Relaxed structures from a DFT study of EtSH adsorbed on GaN(10-10), with one OH on each top Ga and one H on each top N

They can include metastable forms and reference structures, such as a clean host or a free molecule. Learned potentials proposed many of the starting structures, and made any amorphous part.

A slab (C2Ga48H30N48O12S), relaxed in r2SCAN+rVV10 with the first 66 atoms held:
141
Lattice="10.8451 0 0 -4.9375 9.0948 0 0 0 35" pbc="T T F"
H 3.904 1.335 5
H 6.695 2.85 5.001
H -1.358 4.366 5.001
H 1.434 5.881 5.001
H 4.227 7.397 5
H -3.826 8.913 5
O 1.875 0.175 5.474
O 4.667 1.692 5.474
O 7.458 3.207 5.474
O -0.595 4.723 5.474
O 2.197 6.238 5.474
O 4.99 7.754 5.474
H 8.355 1.286 6.27
H 0.302 2.801 6.27
H 3.094 4.317 6.27
H 5.886 5.833 6.27
H -2.167 7.349 6.27
H 0.626 8.865 6.27
Ga 1.416 0.73 7.147
Ga 4.208 2.245 7.147
Ga 7 3.761 7.147
Ga -1.053 5.277 7.147
Ga 1.739 6.793 7.147
Ga 4.531 8.308 7.147
N 8.535 0.926 7.213
N 0.482 2.442 7.213
N 3.275 3.957 7.213
N 6.067 5.473 7.213
N -1.986 6.989 7.213
N 0.806 8.505 7.213
Ga 6.812 0.773 8.089
N 3.098 0.956 8.089
Ga -1.241 2.288 8.089
N 5.89 2.471 8.09
Ga 1.551 3.804 8.089
N -2.163 3.987 8.09
Ga 4.343 5.32 8.089
N 0.629 5.503 8.089
Ga -3.71 6.836 8.089
N 3.421 7.019 8.089
Ga -0.918 8.352 8.089
N -4.632 8.535 8.089
Ga 0.002 0.001 9.917
N 7.124 0.199 9.915
Ga 2.794 1.516 9.917
N -0.929 1.715 9.915
Ga 5.586 3.032 9.918
N 1.863 3.231 9.915
Ga -2.467 4.548 9.918
N 4.656 4.747 9.915
Ga 0.325 6.064 9.917
N -3.397 6.262 9.915
Ga 3.117 7.58 9.917
N -0.605 7.778 9.915
Ga 5.424 0.001 10.837
N 1.702 0.199 10.839
Ga 8.216 1.518 10.838
N 4.494 1.715 10.839
Ga 0.163 3.033 10.837
N 7.285 3.231 10.84
Ga 2.955 4.549 10.837
N -0.767 4.746 10.839
Ga 5.747 6.064 10.838
N 2.025 6.262 10.839
Ga -2.306 7.58 10.837
N 4.817 7.778 10.839
Ga 1.396 0.758 12.671
N 8.523 0.958 12.671
Ga 4.189 2.276 12.669
N 0.464 2.47 12.669
Ga 6.982 3.791 12.673
N 3.261 3.988 12.663
Ga -1.073 5.306 12.672
N 6.055 5.506 12.672
Ga 1.72 6.823 12.67
N -2.005 7.018 12.671
Ga 4.513 8.339 12.671
N 0.792 8.535 12.665
Ga 6.819 0.759 13.584
N 3.099 0.955 13.586
Ga -1.233 2.277 13.598
N 5.889 2.472 13.591
Ga 1.559 3.793 13.58
N -2.165 3.99 13.599
Ga 4.351 5.306 13.583
N 0.628 5.505 13.59
Ga -3.7 6.821 13.601
N 3.421 7.019 13.591
Ga -0.909 8.338 13.583
N -4.633 8.533 13.595
Ga -0.008 0.019 15.418
N 7.124 0.196 15.408
Ga 2.784 1.535 15.407
N -0.931 1.715 15.433
Ga 5.575 3.047 15.416
N 1.868 3.233 15.398
Ga -2.471 4.557 15.43
N 4.658 4.747 15.408
Ga 0.318 6.077 15.418
N -3.394 6.259 15.445
Ga 3.108 7.595 15.414
N -0.602 7.775 15.406
N 1.717 0.174 16.278
N 4.508 1.683 16.286
N 7.295 3.198 16.292
Ga 2.97 4.517 16.345
N -0.741 4.71 16.289
N 2.044 6.232 16.291
N 4.832 7.754 16.294
Ga 0.5 9.065 16.346
Ga 8.219 1.487 16.359
Ga 0.192 2.997 16.366
Ga 5.748 6.037 16.358
Ga -2.285 7.567 16.357
H 1.522 0.534 17.22
H 4.304 2.027 17.23
H 7.118 3.525 17.247
H -0.943 5.012 17.247
H 1.844 6.576 17.235
H 4.623 8.105 17.235
O 8.368 0.74 18.018
O 0.586 2.332 18.015
O 3.191 3.831 18.02
O 5.847 5.315 18.032
O 0.711 8.382 18.026
O -1.977 7.045 18.076
H 1.38 2.768 18.362
H -1.178 7.484 18.407
H 3.939 4.264 18.458
H 1.448 8.822 18.473
H 8.878 1.299 18.616
H 6.367 5.82 18.666
H 0.599 4.949 18.945
H -2.214 5.376 19.167
S 8.625 4.08 19.563
C 0.342 5.145 19.988
H -0.05 6.16 20.063
H -0.242 3.115 20.411
C -0.649 4.121 20.504
H 1.269 5.095 20.565
H -0.889 4.303 21.552

A slab (C2Ga48H30N48O12S), relaxed in r2SCAN+rVV10 with the first 66 atoms held:
141
Lattice="10.8451 0 0 -4.9375 9.0948 0 0 0 35" pbc="T T F"
H 3.904 1.335 5
H 6.695 2.85 5.001
H -1.358 4.366 5.001
H 1.434 5.881 5.001
H 4.227 7.397 5
H -3.826 8.913 5
O 1.875 0.175 5.474
O 4.667 1.692 5.474
O 7.458 3.207 5.474
O -0.595 4.723 5.474
O 2.197 6.238 5.474
O 4.99 7.754 5.474
H 8.355 1.286 6.27
H 0.302 2.801 6.27
H 3.094 4.317 6.27
H 5.886 5.833 6.27
H -2.167 7.349 6.27
H 0.626 8.865 6.27
Ga 1.416 0.73 7.147
Ga 4.208 2.245 7.147
Ga 7 3.761 7.147
Ga -1.053 5.277 7.147
Ga 1.739 6.793 7.147
Ga 4.531 8.308 7.147
N 8.535 0.926 7.213
N 0.482 2.442 7.213
N 3.275 3.957 7.213
N 6.067 5.473 7.213
N -1.986 6.989 7.213
N 0.806 8.505 7.213
Ga 6.812 0.773 8.089
N 3.098 0.956 8.089
Ga -1.241 2.288 8.089
N 5.89 2.471 8.09
Ga 1.551 3.804 8.089
N -2.163 3.987 8.09
Ga 4.343 5.32 8.089
N 0.629 5.503 8.089
Ga -3.71 6.836 8.089
N 3.421 7.019 8.089
Ga -0.918 8.352 8.089
N -4.632 8.535 8.089
Ga 0.002 0.001 9.917
N 7.124 0.199 9.915
Ga 2.794 1.516 9.917
N -0.929 1.715 9.915
Ga 5.586 3.032 9.918
N 1.863 3.231 9.915
Ga -2.467 4.548 9.918
N 4.656 4.747 9.915
Ga 0.325 6.064 9.917
N -3.397 6.262 9.915
Ga 3.117 7.58 9.917
N -0.605 7.778 9.915
Ga 5.424 0.001 10.837
N 1.702 0.199 10.839
Ga 8.216 1.518 10.838
N 4.494 1.715 10.839
Ga 0.163 3.033 10.837
N 7.285 3.231 10.84
Ga 2.955 4.549 10.837
N -0.767 4.746 10.839
Ga 5.747 6.064 10.838
N 2.025 6.262 10.839
Ga -2.306 7.58 10.837
N 4.817 7.778 10.839
Ga 1.396 0.758 12.672
N 8.524 0.958 12.669
Ga 4.188 2.276 12.67
N 0.464 2.47 12.668
Ga 6.982 3.791 12.672
N 3.26 3.988 12.664
Ga -1.073 5.306 12.671
N 6.055 5.506 12.672
Ga 1.721 6.823 12.669
N -2.006 7.018 12.672
Ga 4.514 8.338 12.672
N 0.793 8.536 12.663
Ga 6.821 0.759 13.584
N 3.097 0.958 13.591
Ga -1.232 2.274 13.596
N 5.89 2.471 13.591
Ga 1.559 3.789 13.582
N -2.165 3.988 13.597
Ga 4.349 5.307 13.583
N 0.631 5.502 13.585
Ga -3.703 6.822 13.603
N 3.421 7.02 13.592
Ga -0.909 8.342 13.578
N -4.632 8.534 13.599
Ga -0.002 0.011 15.428
N 7.129 0.2 15.411
Ga 2.784 1.532 15.419
N -0.924 1.711 15.429
Ga 5.577 3.049 15.413
N 1.862 3.227 15.406
Ga -2.476 4.563 15.423
N 4.654 4.743 15.405
Ga 0.319 6.081 15.407
N 7.445 6.261 15.449
Ga 3.109 7.595 15.419
N -0.594 7.782 15.396
N 1.726 0.164 16.291
N 4.512 1.686 16.289
N 7.3 3.202 16.293
Ga 2.967 4.513 16.347
N -0.75 4.723 16.28
N 2.042 6.23 16.287
N 4.83 7.747 16.297
Ga 0.504 9.07 16.341
Ga 8.229 1.489 16.358
Ga 0.18 3.012 16.356
Ga 5.741 6.031 16.366
Ga -2.269 7.554 16.355
H 1.506 0.466 17.248
H 4.312 2.03 17.234
H 7.098 3.539 17.24
H -0.937 5.072 17.225
H 1.842 6.569 17.233
H 4.649 8.095 17.245
O 8.387 0.805 18.038
O 3.166 3.826 18.024
O 5.829 5.233 18.01
O -1.831 6.932 18.02
O 0.72 8.389 18.023
O 0.424 2.428 18.06
H -1.019 7.373 18.324
H 3.929 4.249 18.445
H 9.138 1.181 18.514
H 1.184 2.882 18.453
H 1.452 8.822 18.484
H 6.167 5.771 18.733
H 2.648 1.194 19.07
H -3.294 7.583 19.134
S -4.442 8.222 19.493
C 2.666 0.794 20.086
H -1.589 9.038 20.109
C 1.277 0.402 20.549
H 0.597 1.253 20.506
H 3.071 1.573 20.737
H 1.296 0.028 21.573

A slab (C2Ga48H30N48O12S), relaxed in r2SCAN+rVV10 with the first 66 atoms held:
141
Lattice="10.8451 0 0 -4.9375 9.0948 0 0 0 35" pbc="T T F"
H 3.904 1.335 5
H 6.695 2.85 5.001
H -1.358 4.366 5.001
H 1.434 5.881 5.001
H 4.227 7.397 5
H -3.826 8.913 5
O 1.875 0.175 5.474
O 4.667 1.692 5.474
O 7.458 3.207 5.474
O -0.595 4.723 5.474
O 2.197 6.238 5.474
O 4.99 7.754 5.474
H 8.355 1.286 6.27
H 0.302 2.801 6.27
H 3.094 4.317 6.27
H 5.886 5.833 6.27
H -2.167 7.349 6.27
H 0.626 8.865 6.27
Ga 1.416 0.73 7.147
Ga 4.208 2.245 7.147
Ga 7 3.761 7.147
Ga -1.053 5.277 7.147
Ga 1.739 6.793 7.147
Ga 4.531 8.308 7.147
N 8.535 0.926 7.213
N 0.482 2.442 7.213
N 3.275 3.957 7.213
N 6.067 5.473 7.213
N -1.986 6.989 7.213
N 0.806 8.505 7.213
Ga 6.812 0.773 8.089
N 3.098 0.956 8.089
Ga -1.241 2.288 8.089
N 5.89 2.471 8.09
Ga 1.551 3.804 8.089
N -2.163 3.987 8.09
Ga 4.343 5.32 8.089
N 0.629 5.503 8.089
Ga -3.71 6.836 8.089
N 3.421 7.019 8.089
Ga -0.918 8.352 8.089
N -4.632 8.535 8.089
Ga 0.002 0.001 9.917
N 7.124 0.199 9.915
Ga 2.794 1.516 9.917
N -0.929 1.715 9.915
Ga 5.586 3.032 9.918
N 1.863 3.231 9.915
Ga -2.467 4.548 9.918
N 4.656 4.747 9.915
Ga 0.325 6.064 9.917
N -3.397 6.262 9.915
Ga 3.117 7.58 9.917
N -0.605 7.778 9.915
Ga 5.424 0.001 10.837
N 1.702 0.199 10.839
Ga 8.216 1.518 10.838
N 4.494 1.715 10.839
Ga 0.163 3.033 10.837
N 7.285 3.231 10.84
Ga 2.955 4.549 10.837
N -0.767 4.746 10.839
Ga 5.747 6.064 10.838
N 2.025 6.262 10.839
Ga -2.306 7.58 10.837
N 4.817 7.778 10.839
Ga 1.397 0.759 12.671
N 8.519 0.955 12.667
Ga 4.189 2.276 12.671
N 0.467 2.471 12.665
Ga 6.98 3.791 12.672
N 3.262 3.99 12.671
Ga -1.072 5.307 12.669
N 6.048 5.503 12.673
Ga 1.722 6.822 12.672
N -1.999 7.021 12.665
Ga 4.512 8.337 12.672
N 0.793 8.536 12.668
Ga 6.821 0.759 13.59
N 3.099 0.955 13.591
Ga -1.233 2.273 13.584
N 5.887 2.473 13.596
Ga 1.558 3.79 13.583
N -2.162 3.987 13.587
Ga 4.351 5.305 13.603
N 0.628 5.504 13.591
Ga -3.701 6.826 13.581
N 3.422 7.018 13.597
Ga -0.907 8.338 13.587
N -4.633 8.537 13.592
Ga 10.836 0.014 15.42
N 7.129 0.197 15.416
Ga 2.786 1.534 15.414
N 9.915 1.71 15.409
Ga 5.576 3.048 15.422
N 1.86 3.227 15.404
Ga -2.475 4.566 15.409
N 4.651 4.744 15.446
Ga 0.317 6.077 15.416
N -3.388 6.267 15.401
Ga 3.114 7.592 15.424
N -0.598 7.779 15.418
N 1.72 0.171 16.29
Ga 8.229 1.495 16.35
N 4.509 1.684 16.296
N 7.303 3.206 16.28
N -0.75 4.713 16.288
N 2.039 6.232 16.295
Ga -2.29 7.555 16.342
N 4.84 7.744 16.293
Ga 0.176 2.996 16.351
Ga 2.95 4.513 16.368
Ga 5.777 6.035 16.367
Ga 0.506 9.068 16.356
H 1.517 0.522 17.232
H 4.307 2.027 17.241
H 7.11 3.56 17.223
H -0.949 5.053 17.234
H 1.844 6.59 17.236
H 4.625 8.045 17.251
O 8.432 0.88 18.05
O 0.386 2.308 18.026
O 3.041 3.728 18.014
O 6.216 5.405 18.02
O -2.067 6.882 18.028
O 0.767 8.414 18.041
H 7.03 5.844 18.315
H 1.153 2.733 18.439
H 9.201 1.294 18.465
H -1.353 7.328 18.502
H 1.512 8.873 18.453
H 3.401 4.305 18.699
H 6.228 8.337 19.056
S 3.775 6.665 19.525
H 2.92 7.54 20.081
C 5.914 8.383 20.101
H 10.184 0.142 20.218
H 5.903 6.236 20.373
C 5.244 7.09 20.52
H -4.039 8.56 20.707
H 4.942 7.108 21.567
